First-principles data

At the r²SCAN level, tetragonal PuNi2Ge2 [No. 129] shows a bulk modulus B of 129 GPa.